Calculated properties

ωB97M-V//ωB97X-D3(BJ) run on gaseous Sb(iPr)Cl2, name: dichloro(isopropyl)antimony finished: Sb 5p share of the orbital emptied by vertical ionization = 36 %, C 2p share of the orbital emptied by vertical ionization = 27 %, Cl 3p share of the orbital emptied by vertical ionization = 19 %, Sb 5s share of the orbital emptied by vertical ionization = 9 %, H 1s share of the orbital emptied by vertical ionization = 6 %, root-mean-square radius of the orbital emptied by vertical ionization = 2.1 Å
ωB97M-V//ωB97X-D3(BJ) run on gaseous Sb(CF3), name: (trifluoromethyl)antimony finished: Sb 5p share of the orbital emptied by vertical ionization = 95 %, root-mean-square radius of the orbital emptied by vertical ionization = 1.6 Å
ωB97M-V//ωB97X-D3(BJ) run on gaseous Sb(OH), name: hydroxoantimony finished: Sb 5p share of the orbital emptied by vertical ionization = 87 %, O 2p share of the orbital emptied by vertical ionization = 12 %, root-mean-square radius of the orbital emptied by vertical ionization = 1.7 Å
ωB97M-V//ωB97X-D3(BJ) run on gaseous SbHBr, name: bromohydridoantimony finished: Sb 5p share of the orbital emptied by vertical ionization = 85 %, Br 4p share of the orbital emptied by vertical ionization = 14 %, root-mean-square radius of the orbital emptied by vertical ionization = 1.8 Å
ωB97M-V//ωB97X-D3(BJ) run on gaseous SbCl2, name: antimony dichloride finished: Sb 5p share of the orbital emptied by vertical ionization = 78 %, Cl 3p share of the orbital emptied by vertical ionization = 19 %, root-mean-square radius of the orbital emptied by vertical ionization = 1.8 Å
ωB97M-V//ωB97X-D3(BJ) run on gaseous SbBr, name: antimony monobromide finished: Sb 5p share of the orbital emptied by vertical ionization = 85 %, Br 4p share of the orbital emptied by vertical ionization = 14 %, root-mean-square radius of the orbital emptied by vertical ionization = 1.8 Å